{"compound": "ordered Cd0.3Hg0.5Zn0.2Te", "space_group": "P1, #1", "method": "B3LYP", "remark": "doubtful: it includes the strain energy of another functional's geometry", "formation energy referenced to the Cm phases of Cd4ZnTe5 and Hg4ZnTe5 [meV/atom]": 0.027}